Within AM05, Ca3AlGa2Si2NbO14 [C2] (+1% [100] uniaxial strain) is found to have a calculated minimum direct band gap of 3.857 eV.